First-principles data

Crystal & Symmetry & Case & Method & Remark & Heat of formation [eV/atom] & expt. \\
\hline
CaZnO2 & Pnma & - & DFT-r2SCAN & - & -2.39 & - \\
YSc$_3$Pt$_4$Ag$_4$ & No. 8 & - & DFT-PBEsol & - & -0.76 & - \\
Zr$_2$Pd$_2$AlSb & No. 122 & - & SevenNet-l3i5 (machine-learned potential) & - & -0.79 & - \\
Ag$_3$AsO$_3$ & No. 161 & - & WC & - & -0.51 & - \\
CsRbPdH2 & Cmcm & - & DFT (LDA) & - & -0.31 & - \\
TaMoReS$_6$ & No. 8 & freestanding sheet, 1 layer & DFT (LDA) & doubtful: it includes the strain energy of another functional's geometry & -1.10 & - \\
Na$_2$MgZrSe$_4$ & No. 10 & - & DFT-HSE06 & - & -1.46 & - \\
Mg$_3$Ru$_2$PtSn$_3$ & No. 189 & - & r2SCAN+SOC & doubtful: it includes the strain energy of another functional's geometry & -0.30 & - \\
MgCu$_5$ & No. 155 & - & BEEF-vdW & doubtful: it includes the strain energy of another functional's geometry & -0.01 & - \\
K$_2$AuCoO$_4$ & No. 38 & - & DFT-r2SCAN & - & -1.19 & - \\
chalcopyrite CdSnSb$_2$ & - & - & GAM & - & -0.04 & - \\
MnS6F2 & C2/m & sheet, 1 layer & DFT (LDA) & not the ground state & -0.68 & - \\
RhAsS & No. 198 & - & r2SCAN+D3(BJ) & - & -0.81 & - \\
AlB2-type HfB2 & P6/mmm & - & DFT-PBEsol & - & -1.08 & formation enthalpy = -80 kcal/mol (298 K) \\
Ti$_3$HfCN$_3$ & No. 38 & - & DFT-HSE06 & - & -1.62 & - \\
TiTa$_2$NbC$_4$ & No. 123 & - & PET-OMat-S (machine-learned potential) & - & -0.71 & - \\
PtTe2 & P63mc & - & r2SCAN+D3(BJ) & - & -0.42 & PtTe2 (P-3m1): formation enthalpy = -14 kcal/mol (298 K) \\
ilmenite-type SnTiO$_3$ & No. 148 & freestanding sheet, 1 layer & MS2 & doubtful: it includes the strain energy of another functional's geometry & -2.49 & - \\
Sn$_5$GeSi$_2$C$_4$ & No. 1 & - & MACE-MPA-0 (machine-learned potential) & - & 0.54 & - \\
Au$_3$Zn$_2$Cu$_6$ & No. 12 & - & DFT-PBEsol & - & -0.11 & - \\
Ti$_2$Rh$_4$Ni$_2$B & No. 139 & - & PET-OMat-S (machine-learned potential) & - & -0.63 & - \\
Sr3PdAl3Ge2 & P-62m & - & MACE-MPA-0 (machine-learned potential) & - & -0.51 & - \\
HfTaV2Ge2 & Cmcm & - & DFT-r2SCAN & - & -0.56 & - \\
Y$_3$Sn$_7$ & No. 65 & - & DFT (LDA) & doubtful: it includes the strain energy of another functional's geometry & -0.63 & - \\